First-principles data

According to HSE, Te on Si's site next to a vacancy of Si in diamond cubic Si in Fd-3m (charge -1, spin 1/2, about Cs symmetry, nucleus: Si with 4 Si at 2.36 Å, 4.01 Å from the atom with the most spin, mean of 2 alike) (remark: the isotropic part lacks core polarization) has a ²⁹Si HFC Axx (principal value of smallest magnitude) of -9.94 MHz, a ²⁹Si A-tensor principal component of second-largest magnitude of -10.3 MHz and a ²⁹Si principal hyperfine coupling constant of largest magnitude of -17.1 MHz.

At the HSE level, O on C's site next to P on Si's site in 4H-SiC in P63mc (4H polytype, charge +2, spin 1/2, on the hexagonal site of C and the quasi-cubic site of Si, about Cs symmetry, nucleus: Si with 4 C at 1.87 to 1.91 Å, 2.91 Å from the atom with the most spin) (remark: the isotropic part lacks core polarization) shows a ²⁹Si HFC Axx (principal value of smallest magnitude) of -29.1 MHz, a ²⁹Si A-tensor principal component of second-largest magnitude of -29.9 MHz and a ²⁹Si principal hyperfine coupling constant of largest magnitude of -41.6 MHz.

At the HSE level, a vacant Ga site complexed with Si replacing Ga in GaN (charge 0, spin 1, about C1 symmetry, nucleus: Si with 4 N at 1.70 to 1.80 Å, part of the defect, 5.15 Å from the atom with the most spin) (remark: the ground state is unsure; the isotropic part lacks core polarization) shows a ²⁹Si HFC Axx (principal value of smallest magnitude) of 0.03 MHz, a ²⁹Si A-tensor principal component of second-largest magnitude of 0.38 MHz and a ²⁹Si principal hyperfine coupling constant of largest magnitude of 0.49 MHz.

According to HSE, As replacing N in β-Si3N4 (charge -3, spin 1/2, on the N site with 3 Si at a mean 1.74 Å, about C1 symmetry, nucleus: Si with 4 N at 1.71 to 1.75 Å, 5.29 Å from the atom with the most spin) (remark: this charge is never the stable one; the isotropic part lacks core polarization) has a ²⁹Si HFC Axx (principal value of smallest magnitude) of -14.3 MHz, a ²⁹Si A-tensor principal component of second-largest magnitude of -14.4 MHz and a ²⁹Si principal hyperfine coupling constant of largest magnitude of -16.2 MHz.

According to HSE, H at an interstitial site complexed with B replacing Si in alpha-quartz SiO2 (charge +1, spin 1/2, about C1 symmetry, nucleus: Si with 4 O at 1.60 to 1.65 Å, 3.39 Å from the atom with the most spin) (remark: HSE06, which gave the structure, may spread the hole too far; the isotropic part lacks core polarization) has a ²⁹Si HFC Axx (principal value of smallest magnitude) of 9.56 MHz, a ²⁹Si A-tensor principal component of second-largest magnitude of 10.7 MHz and a ²⁹Si principal hyperfine coupling constant of largest magnitude of 11.3 MHz.

According to HSE, Si replacing Hf complexed with C replacing O in monoclinic HfO2 in P2_1/c (charge +1, spin 1/2, on the O site with 4 Hf at a mean 2.20 Å, about C1 symmetry, nucleus: Si with 3 O at 1.64 to 1.67 Å and 1 C at 1.85 Å, part of the defect, 1.85 Å from the atom with the most spin) (remark: this charge is never the stable one; the isotropic part lacks core polarization) has a ²⁹Si HFC Axx (principal value of smallest magnitude) of 35.5 MHz, a ²⁹Si A-tensor principal component of second-largest magnitude of 44.3 MHz and a ²⁹Si principal hyperfine coupling constant of largest magnitude of 46.6 MHz.

At the HSE level, B replacing Si in Si2N2O in Cmc2_1 (charge +1, spin 1, about C1 symmetry, nucleus: Si with 1 O at 1.60 Å and 3 N at 1.70 to 1.82 Å, 1.82 Å from the atom with the most spin) (remark: the isotropic part lacks core polarization) shows a ²⁹Si HFC Axx (principal value of smallest magnitude) of 13.2 MHz, a ²⁹Si A-tensor principal component of second-largest magnitude of 13.3 MHz and a ²⁹Si principal hyperfine coupling constant of largest magnitude of 13.9 MHz.